First-principles data

crystal & symmetry & theory & remark & E$_{f}$ [eV/atom] \\
\hline
Ti2V4MoWGe4 & Cm & HSE06 & - & -0.17 \\
Li$_{2}$SrO$_{2}$ & P$\bar{3}$m1, No. 164 & r2SCAN & - & -2.36 \\
SbTaO$_{4}$ & Cmc2$_{1}$, No. 36 & r2SCAN & - & -2.38 \\
CaLa$_{2}$IrO$_{6}$ & R$\bar{3}$, No. 148 & r2SCAN & - & -2.77 \\
RuCo4NiIn2 & R-3m & r2SCAN & - & 0.14 \\
NiCo$_{2}$Ge$_{2}$ & P4/mbm, No. 127 & MACE-MPA-0 (machine-learned potential) & - & -0.10 \\
SrAl$_{2}$S$_{4}$ & I422, No. 97 & RPA@r2SCAN & - & -1.82 \\
ZrPd$_{2}$In$_{5}$ & I4/mmm, No. 139 & r2SCAN & doubtful: it includes the strain energy of another functional's geometry & -0.46 \\
SrSnS$_{2}$ & Amm2, No. 38 & r2SCAN+rVV10 & - & -1.54 \\
Hf5MoNi4 & P4/mmm & PBEsol & - & -0.34 \\
PdV2Te6 & C2/m & rev-vdW-DF2 & - & -0.32 \\
Co3In2B2 & Cmmm & r2SCAN & doubtful & 0.05 \\
LiZnAs & P63mc & PET-OMat-S (machine-learned potential) & - & -0.49 \\
RuNiGe$_{2}$Si$_{2}$ & R$\bar{3}$m, No. 166 & WC & doubtful: it includes the strain energy of another functional's geometry & -0.23 \\
Cs$_{2}$PbF$_{2}$Br$_{2}$Cl$_{2}$ & Fmmm, No. 69 & BLYP & doubtful: it includes the strain energy of another functional's geometry & -1.75 \\
C$_{6}$H$_{4}$F$_{4}$I$_{2}$N$_{2}$ & P$\bar{1}$, No. 2 & r2SCAN+D3(BJ) & - & -0.49 \\